Computed values

tetragonal YLiO2 / DFT-HSE06 / ΔH_f -3.01 eV atom⁻¹
Cs2CuSbCl6 [Fm-3m] / DFT-HSE06 / net spin moment 0.00 Bohr magnetons per atom
Al3Tl2Cs2F13 [P4mm] / DFT-r2SCAN / computed electronic band gap 4.41 eV
Ge2SeS3 [P2221] / DFT-r2SCAN / ΔH_f -0.37 eV atom⁻¹